Simulation summary

Crystal  Space group  Functional  Result
GaCaP  P4/nmm  SevenNet-l3i5 (machine-learned potential)  lowest optical phonon at the zone centre (negative if imaginary) 43.55 cm⁻¹
ZrPd2O6  P-31m  vdW-DF-cx  formation energy -1.48 eV per atom